Q: What does harmonic transition-state theory on RPBE//rev-vdW-DF2 give for the surface reaction CH₃CHCHCH₂_ads → CH₂CHCHCH₂_ads + H_ads on single-crystal Ru(101̄1)?
A: The 200 °C forward rate constant, log10(k/s⁻¹) is 9.3, the 300 °C forward rate constant, log10(k/s⁻¹) is 9.9, the 400 °C forward rate constant, log10(k/s⁻¹) is 10.4 and the log10(k_rev/s⁻¹) at 300 °C, per site at unit coverages is 6.9.

Task: estimate the harmonic transition-state theory on r²SCAN+rVV10//rev-vdW-DF2 result for the reaction H2* → 2 H* on Mo(321) (remark: the same calculation in rev-vdW-DF2 missed its lab check on barriers; it probably has a faster way to split).
Answer: 200 °C forward rate constant, log10(k/s⁻¹) 13.0, 300 °C forward rate constant, log10(k/s⁻¹) 13.1, 400 °C forward rate constant, log10(k/s⁻¹) 13.1, log10(k_rev/s⁻¹) at 300 °C, per site at unit coverages 2.6 and log10 of the reactive sticking coefficient at 300 °C 0.0